First-principles data

Compound & Symmetry & System & Method & Remark & Result \\
\hline
TaTiSi$_2$ & Cmmm & (100) facet, t$_{film}$ = 3.6 Å & revPBE & doubtful: it includes the strain energy of another functional's geometry & E$_{surf}$ 1.88 J m-2 \\
alpha-germanium(IV) nitride & - & neutral point defect Vac$_\text{N}$ (site 4 of 4), 28 atoms per supercell & r2SCAN & doubtful & total magnetization of the cell 0.408 μ_B; maximum atom-resolved spin moment 0.055 μ_B \\